Compound	Space group	Case	Theory	DOS within ~0.2 eV of EF [states/eV per atom]	Elastic strain energy [meV per atom]	Mean in-plane stress (negative in compression) [GPa]
Al2Zr2TeSe	P4mm	+2% biaxial strain in the (110) plane	LDA	0.684	4.994	1.967